PBEsol gives monoclinic NiCu4 [C2/m, monoclinic] (on the lattice of Cu4Al) an electronic density of states near the Fermi level (within about 0.2 eV) of 0.463 states/eV per atom, a Drude ħω_p (rms average over x, y and z) of 6.344 eV and a ⟨ρλ⟩ (orientational average) of 7.895 10⁻¹⁶ Ω m². Measurements on VP (P63/mmc) find a density of 5 g/cm³ (X-ray). r2SCAN gives VP [P-6m2] a ρ of 5.134 g/cm³, a mean nearest-neighbor separation of 2.390 Å, a cell parameter a of 3.122 Å, a unit-cell parameter c of 3.139 Å and a shortest interatomic distance involving V of 2.390 Å. r²SCAN+rVV10 gives SnZrSiGeO7 [P1] an electron effective mass m* of 1.47 m_e. MN12-SX gives AlB2-type YSi2 (-0.8% uniaxial strain along [0001]) an electronic density of states near the Fermi level (within about 0.2 eV) of 0.565 states/eV per atom and a Fermi-surface average of vF of 7.128 10⁵ m/s. r2SCAN gives MgSnP2O8 [C2/m] (-1% biaxial strain in the (100) plane) a static dielectric constant of 7.5. HSE06 predicts that rhombohedral Sc2NO [R-3m, rhombohedral] has a lowest zone-centre optic mode frequency (negative when imaginary) of 242.2 cm-1. r²SCAN+rVV10 gives yavapaiite-type ZrBaP2O8 (remark: doubtful: it includes the strain energy of another functional's geometry) a ΔEf of -3.17 eV atom⁻¹. AFQMC predicts that monoclinic GaSbO4 [P21/c, monoclinic] has a cohesive energy of the solid of 4.571 eV atom⁻¹. LDA gives rhombohedral Bi2SnTe4 [R-3m, rhombohedral] a lowest zone-centre optic mode frequency (negative when imaginary) of 33.09 cm-1. HSE03 gives tetragonal Al2InBN4 [P-42m, tetragonal] (+3% biaxial strain in the (001) plane, other dimensions held) a calculated smallest valence-to-conduction band gap at the same k-point of 2.646 eV. HSE06 gives half-Heusler RuNbSb a calculated electronic band gap of 1.03 eV. PBEsol predicts that orthorhombic AlAgSr2 [Amm2, orthorhombic] (remark: without LO-TO splitting) has a top zone-centre optical mode of 240 cm-1. HSE06 gives orthorhombic SnAlMn [Pnma, orthorhombic] (+1.6% biaxial strain in the (001) plane) a maximum first-shell Mn–neighbour separation r_max of 3.310 Å and an out-of-plane strain normal to (001) of -1.680 %. HSE06 predicts that rhombohedral NiCoLa2O6 [R-3, rhombohedral] (+1.2% shear strain between [11-20] and [1-100]) has a magnetization M of 0.30 μ_B/atom. HSE06 gives tetragonal CdAu4Ni [P4/mmm, tetragonal] a ΔEf of -0.01 eV atom⁻¹. optPBE-vdW gives rhombohedral Ti2Y [R-3m, rhombohedral] (on the lattice of YSc2) a calculated electronic band gap of 0.00 eV.